compound & space group & theory & E$_{f}$ [eV/atom] \\
\hline
Cu$_{2}$Sr$_{2}$O$_{5}$ & #46 & DFT (PBEsol) & -1.58 \\
calcium thiosilicate & #227 & r²SCANh & -1.60 \\
silver aluminum selenide & #166 & DFT (r2SCAN) & -0.62 \\
ScLiK$_{2}$Sb$_{2}$ & #21 & DFT (r2SCAN) & -0.87 \\